Computed values

α-cristobalite SiO2(101) with 4.9 Q³ silanols/nm², O atom (in C4H10GaO3; bonded to 2 O) of the adsorbed product of the step O-GaEt2* + O3 → O-GaEt(CH2CH2-OOOH)* (earlier: GaEt3 binds at O-H and loses Et as C2H6), θ = 0.61 nm⁻² | r2SCAN ΔSCF on r2SCAN+rVV10 geometries (remark: its lab check passed, but had no case like this; the product may have lower forms) | initial-state O 1s chemical shift referenced to the substrate signal: 2.96 eV
clean (0001) face of Al2O3 in the alpha phase, O atom (bonded to C; one of 3 alike) of intact adsorbed dicobalt hexacarbonyl tert-butylacetylene, θ = 0.73 nm⁻² | r2SCAN ΔSCF on r2SCAN+rVV10 geometries (remark: not checked against measurements; a bond of the surface opens) | initial-state part of the O 1s shift (relative to O bonded to C in gaseous CCTBA): 0.79 eV